Calculated properties

r2SCAN+SOC predicts that hexagonal VO (P-62m, No. 189) (on the lattice of TiO) (remark: doubtful) has a maximum absolute local orbital moment of 0.047 μ_B.
GGA-PBEsol predicts that tetragonal RhCu$_3$Al$_4$ (P4/mmm, No. 123) has a formation enthalpy of -0.42 eV per atom.
OFR2 predicts that trigonal ZrTaGeSn (P3m1, No. 156) has a formation enthalpy of -0.27 eV per atom.
r²SCAN predicts that In4Sb (P-3m1) has a density of states N(E) averaged over approximately E$_F$ ± 0.2 eV of 0.489 states/eV per atom.
HSE predicts that cubic RbVBr$_6$ (F-43m, No. 216) (+1.5% uniaxial strain along [001]) has a computed direct band gap of 1.340 eV.
r²SCAN predicts that hafnon (HfSiO$_4$) (+1% uniaxial strain along [001]) (remark: doubtful: two programs disagree under PBEsol) has a harmonic mean of the directional hole effective masses of 2.169 m₀.
r²SCAN predicts that rhombohedral Hf$_2$InN (R-3m, No. 166) has a formation enthalpy of -1.14 eV per atom.
BLYP gives C15 CaPt2 (Fd-3m) a lowest q = 0 optical phonon frequency ν$_{opt}$ (minus sign if imaginary) of 63.92 cm^-1.
r²SCAN predicts that tetragonal AuGaS$_2$ (I-42d, No. 122) has an effective mass of electrons of 0.08 m₀.
PBEsol+DMFT gives alpha-NiMoO$_4$ a largest local d moment surviving at long times in the paramagnet of 1.843 μ_B and a largest instantaneous d-shell magnetic moment of 1.894 μ_B.
GGA-PBEsol gives rhombohedral CuTiNS (R-3m, No. 166) a cell volume per atom of 12.5 Å^3/atom.
GW (G0W0@r2SCAN) gives monoclinic GaAlBSb$_3$ (Cc, No. 9) (P1 order with 71% unlike pairs) a computed band gap E$_g$ of 1.15 eV.
MACE-MPA-0 (machine-learned potential) predicts that Y2Zr2Rh3 (R-3m) has a formation enthalpy of -0.69 eV per atom.
PET-OMat-S (machine-learned potential) gives rhombohedral Ir$_3$Te$_4$ (R-3m, No. 166) (+1.6% biaxial strain in the (11-20) plane) a strain energy of 2.736 meV per atom and an avg. in-plane stress (+ = tension) of 1.059 GPa.
MACE-MPA-0+D3(BJ) (machine-learned potential) gives K4Li2AlGaP4 (I222) a cell volume per atom of 22.1 Å^3/atom.
HSE predicts that Mg6TiO8 (Fm-3m) has a computed band gap E$_g$ of 5.52 eV.
r²SCAN gives monoclinic Sr$_5$N$_2$Se$_2$ (C2/m, No. 12) (at 8 GPa) (remark: doubtful) an effective mass of electrons of 0.30 m₀.
GGA-PBEsol gives tetragonal CaAuCdGe$_2$ (I-4m2, No. 119) (on the lattice of BaAuCdGe2) a computed band gap E$_g$ of 0.00 eV.
PET-OMat-S (machine-learned potential) gives tetragonal NbIrGa$_5$ (P4/mmm, No. 123) a K$_0$ of 118 GPa.
r2SCAN+D3(BJ) predicts that cyclododecasulfur (S) (+1.5% biaxial strain in the (001) plane) has a computed direct band gap of 2.601 eV.
r²SCAN predicts that Pd3Fe7 (C2/m) (no spin) has a unit-cell parameter a of 12.91 angstrom, a lattice constant b of 3.568 angstrom, a cell length c of 5.075 angstrom, a mass density of 10.29 g/cm³ and a ⟨d$_{NN}$⟩ of 2.459 angstrom.
GGA-PBEsol gives orthorhombic Ag$_2$SiO$_3$ (P2$_1$2$_1$2$_1$, No. 19) an effective mass of electrons of 0.58 m₀.
WC gives rock-salt CuO a density of states N(E) averaged over approximately E$_F$ ± 0.2 eV of 0.717 states/eV per atom and an average v$_F$ of 4.728 10⁵ m/s.
r²SCAN gives tetragonal Co$_4$Zn$_3$Sn (I4/mmm, No. 139) (on the lattice of Rh4Zn3Sn) a density of states N(E) averaged over approximately E$_F$ ± 0.2 eV of 0.615 states/eV per atom.